monoclinic BaSr$_3$N$_2$FBr in P2/m by r2SCAN → mixing energy relative to Ba$_4$N$_2$FBr and Sr$_4$N$_2$FBr in the R-3m structure 11.51 meV per atom